Compound & Symmetry & System & Functional & Remark & Result \\
\hline
gaseous Ta(O)H & - & name: hydridooxotantalum & ωB97M-V without VV10//ωB97X-D3(BJ) & a ground state's spin is unsure & μ$_{tot}$ 4.19 D \\
amorphous Si3N4 with 4.3 NH2 and 4.3 NH per nm² & - & reaction N-H* + Hf(NMe2)4 → N-Hf(NMe2)3* + HNMe2 (first ligand exchange), surface supercell of 1.16 nm² & RPBE//r2SCAN+rVV10 & r2SCAN+rVV10 missed its lab check on barriers; a more strongly bound state lies off this path; its edge-sharing tetrahedra may be unusually reactive; one patch of a glass that a learned potential made & energy barrier measured from the adsorbed state 0.40 eV \\
monoclinic ZrO$_2$ (P21/c) alloyed with Gd and Ta at 6.25% and 6.25% of the metal sites, respectively & - & fully relaxed, single Zr$_{28}$Gd$_2$Ta$_2$O$_{64}$ SQS & r2SCAN+rVV10 & - & mass per unit volume 6.271 g/cm3; effective phonon frequency of the polar modes 340 cm-1 \\
anatase (titanium dioxide) & - & $\mathrm{Ta_{i}}$ & DFT-r2SCAN & - & minimum Ta–O interatomic distance in charge state +5 1.86 angstrom; minimum Ta–O interatomic distance in charge state +3 2.00 angstrom \\
the reaction CH3N(C)CHCH* → CH3N(C)CHC* + H* on Al/Co-terminated CoAl(110) & - & - & rev-vdW-DF2 & - & C-H bond length in the transition state (breaking bond) 1.65 angstrom; imaginary frequency of the transition state (magnitude, rigid slab) 667 cm-1; net Bader charge of the adsorbate at the transition state -1.47 e; zero-point vibrational energy correction to the forward reaction barrier -0.12 eV \\
diamond (carbon) & - & K hopping between interstitial positions, path: the lowest for long-range travel, charge +1 & DD-r2SCAN & - & barrier height for migration 2.54 eV \\
MoO2 adsorbed on Mo(110) precovered with 16.9 Si per nm² & - & 1.12 nm² cell & optB88-vdW//rev-vdW-DF2 & the same calculation in rev-vdW-DF2 missed its lab check on clean surfaces; an adsorbed state may be short-lived & weakening of adsorption relative to the clean surface (positive if weaker) 1.52 eV \\
one Sn atom on a free-standing pristine HfSe$_2$ monolayer with the octahedral 1T structure & - & at the saddle point for penetration through the sheet & r2SCAN+rVV10 & - & normal distance to the central plane of the 2D layer 0.15 angstrom; atoms-in-molecules (AIM) charge on Sn 0.19 e; site-projected moment of Sn (Hirshfeld scheme) 0.00 μ_B; M$_{tot}$ 0 μ_B; minimum Sn–Hf distance 2.75 angstrom; deformation energy, E$_{def}$, of the 2D sheet 4.14 eV \\
amorphous oxide with a metal composition of In:Ga:Zn = 3:1:1 & - & O atom (bonded to 2 In and 1 Ga; 2.87 Å from the defect) at an O vacancy holding one H (charge +1; as H on metal; the missing O was bonded to 2 In and 2 Zn; nearest metals Zn at 2.0 Å, In at 2.1 Å, In at 2.4 Å, Zn at 2.6 Å and Zn at 3.1 Å) & DFT-r2SCAN & not checked against measurements; a learned potential made the glass; without the cell's charged background, about 0.2 eV higher per unit of positive charge; with the core hole its sign may differ & O 1s XPS binding energy shift (initial-state approximation) referenced to the mean of all O sites in the defect-free film -0.04 eV; initial-state O 1s core-level binding energy shift relative to the same atom in the defect-free structure -0.01 eV \\
As in place of one Cu atom in the top plane of the Cu(110) surface & - & - & r2SCAN+rVV10 on rescaled rev-vdW-DF2 geometries & the same calculation in rev-vdW-DF2 missed its lab check on pure metals & substitution energy of As for Cu (As referenced to gas-phase AsH$_3$ minus 3/2 H$_2$, Cu to solid Cu) -1.89 eV; segregation energy relative to the equivalent site 3.7 Å below the surface (negative if this site is favored) -1.58 eV \\
strontium-doped ZrO$_2$ in the polar Pca2_1 phase, Sr on 3.12% of cation sites with compensating V_O on 1.56% of O sites & - & (001) film, +3% biaxial strain, Zr$_{31}$SrO$_{63}$ SQS cell, single domain, axis 1 = long axis, axis 3 ∥ P (fluorite reference) & DFT-PBEsol & not checked against measurements & elastic constant C$_{44}$ 68 GPa; elastic constant C$_{55}$ 35 GPa; elastic constant C$_{66}$ 72 GPa \\
amorphous HfO2 with 6.7 F per nm² & - & etch step *HfF4 + *O + HF(g) + HF(g) → *HfF4-F + *O-H + HF(g) (HF splitting its H-F bond over HfF4 and O, with a second HF as the proton's relay), at a site where one Hf atom starts bonded to O at 1.96, O at 2.03, O at 2.03, F at 2.16, F at 2.18, F at 2.25, F at 2.43 Å, 1.19 nm² cell & RPBE//r2SCAN+rVV10 & not checked against measurements; a barrierless path may exist; a higher saddle may lie on the way; one patch of a glass that a learned potential made; one site of one small amorphous model; other bonds change too; the saddle covers only a later part of the step; the saddle may be that of another motion; the surface is metastable, as it has a lower form & overall barrier including desorption (largest rise from any state to a later one) 0.34 eV \\
bare Pt(111) surface & - & reaction Ru(tmm)(CO)3 → C7H5O3Ru* + H* (by C-H scission; Ru(tmm)(CO)3 = tricarbonyl(trimethylenemethane)ruthenium) at a full inhibitor layer of aniline (bound by aniline → aniline*; 1.8 per nm²), supercell area of 1.67 nm² & r2SCAN+rVV10 & not checked against measurements; no path to this product was searched; the inhibitors move aside, over an unknown barrier & final-state energy with products adsorbed, relative to reactants at infinite separation -2.06 eV \\
the reaction Ir(cyclo[CH2CHCHCHCHCH])(EtCp)* → Ir(EtCp)* + cyclo[CH2CHCHCHCHCH]* on Ir(211) & - & - & harmonic transition-state theory on optB88-vdW//rev-vdW-DF2 & the same calculation in rev-vdW-DF2 missed its lab check on barriers; close to its periodic image, so may depend on the cell's size; an earlier saddle may be higher & log10 of the rate constant of the forward reaction in s⁻¹ at 200 °C 11.9; log10 of the rate constant of the forward reaction in s⁻¹ at 300 °C 12.0; log10 of the rate constant of the forward reaction in s⁻¹ at 400 °C 12.1; common logarithm of the rate constant of the back reaction in s⁻¹ per site, at 300 °C and unit coverages 5.7 \\
amorphous InGaZnO4 & - & O atom (neighbours Ga at 1.88 Å (which has 5 O), Zn at 2.10 Å (5 O), In at 2.14 Å (5 O), In at 2.35 Å (5 O); 2.62 Å from the defect) at an O vacancy (charge 0; the missing O was bonded to 3 In and 1 Zn; nearest metals Zn at 1.6 Å, In at 2.0 Å, In at 2.3 Å, In at 2.5 Å and Zn at 3.0 Å) & LAK on r2SCAN geometries & such values missed their lab check; a learned potential made the glass & ¹⁷O quadrupole coupling C_Q (eQV_zz/h) 3.94 MHz; asymmetry parameter η of the electric field gradient tensor 0.46 \\
Ge(100)-(2×1):H with one H per dimer atom & - & reaction Ge-H* + SiMe3(NMe2) → Ge-SiMe3* + HNMe2 (SiMe3(NMe2) = (dimethylamino)trimethylsilane), 1.28 nm² slab cell, gas phase at 10 Pa & transition-state theory on optB88-vdW//r2SCAN+rVV10 & r2SCAN+rVV10 missed its lab check on sticking probabilities & E$_a$(from adsorbed state, 250 °C) in the Arrhenius rate law 0.92 eV; log10 of the forward rate constant from the adsorbed state (s⁻¹) at 250 °C 2.1; decadic logarithm of the reverse reaction rate constant, k in s⁻¹, at 250 °C 2.6; log10 of the reactive sticking probability at 250 °C -9.9 \\
gas-phase dissociative ionization e⁻ + RhCp(CO)(OH2) → Rh(CO)(OH2) + Cp⁺ + 2 e⁻ & - & - & r2SCAN-D4//ωB97X-D3(BJ) & not checked against measurements & thermochemical threshold at 0 K 11.06 eV \\
In3AlAs4 & P-43m & Si on Al's site, an ordered alloy & DD-RSH-CAM + a hydrogenic model with r2SCAN's band mass & spin-orbit coupling matters here, and is left out; this method missed its lab check & trap level E$_t$ − E$_v$ (+1/0) 1.15 eV; trap depth E$_c$ − E$_t$ (+1/0) 0.00 eV \\
AlN(10-10), with one NH2 on each top Al and one H on each top N, after replacing 6.5 NH2 per nm² by F & - & cell area 0.93 nm² & r2SCAN+rVV10 & from a provisional projection & back-bond strength as mean ICOHP before modification, Al–N bonds that stay intact at surface Al bonding to 1 added F -5.41 eV; ⟨ICOHP⟩ of intact Al–N backbonds, after modification, surface Al with 1 added F -5.44 eV \\
distorted form of the adsorbate-free c-TaN(100) surface & - & C atom (bonded to O and Mo, and to 2 Ta of the surface; one of 2 alike) of intact adsorbed Mo(CO)6, θ = 0.65 nm⁻² & PBEsol ΔSCF on r2SCAN+rVV10 geometries & not checked against measurements; the thin slab distorts; the surface is metastable, as it has a lower form; the slab is probably too thin, so it may be 0.4 eV off & chemical shift ΔE$_b$ of the C 1s photoelectron line after adding the work function of the surface without adsorbates, taking C attached to O and Mo in gas-phase Mo hexacarbonyl as zero -5.31 eV \\
GaHf$_2$ & I4/mcm & relaxed using the r2SCAN functional & HSE06 + Boltzmann transport with a constant mean free path & not checked against measurements & [ρ(B) − ρ(0)]/ρ(0) (orbital, B ⊥ J, mean of three axes, Bλ = 100 T nm) 1.7 %; [ρ(B) − ρ(0)]/ρ(0) (orbital, B ⊥ J, mean of three axes, Bλ = 1000 T nm) 36 %; orbital LMR at B × MFP = 100 T nm (mean of three axes) 0.94 %; orbital LMR at B × MFP = 1000 T nm (mean of three axes) 18 % \\
MoSi2 & I4/mmm & - & PBEsol on rescaled r2SCAN geometries & not checked against measurements & bulk ballistic conductance per unit area along [110] at 300 K 0.122 ×10¹⁵ S/m² \\
layer of SiO$_2$ on top of Si$_3$N$_4$ & - & Si atom (bonded to 3 N at 1.69 to 1.79 Å and 1 Si at 2.53 Å; 1.8 Å from the defect's centre; 6.7 Å into the amorphous Si3N4 from the interface) at an N vacancy (charge -1; 5.8 Å into the amorphous Si3N4 from the interface) in a stack & PBEsol ΔSCF on HSE06 geometries & atoms' shifts narrowly missed their lab check; one small model of the interface; the frozen core made Si's shifts 12% too large in test molecules & silicon 2p binding energy minus its average over the interior of the amorphous Si$_3$N$_4$ lacking the defect -0.83 eV; ΔE$_{init}$(Si 2p) relative to the mean binding energy inside defect-free a-Si$_3$N$_4$ -0.47 eV; final-state contribution to the Si 2p core-level shift relative to the mean line inside defect-free amorphous Si$_3$N$_4$ -0.36 eV \\
interstitial O in amorphous In-Ga-Zn oxide (In:Ga:Zn = 1:1:2) & - & - & HSE06 (relaxed in HSE06) & a learned potential made the glass; not checked against measurements, and a related check on crystals missed & std. dev. of the charge-state transition level ε(0/-2) over sites 0.24 eV; std. dev. of the charge-state transition level ε(0/-1) over sites 0.39 eV; std. dev. of the charge-state transition level ε(-1/-2) over sites 0.20 eV; RMS deviation of E(0/-2) − E$_V$ from its site average 0.27 eV; RMS deviation of E(0/-1) − E$_V$ from its site average 0.42 eV; RMS deviation of E(-1/-2) − E$_V$ from its site average 0.21 eV \\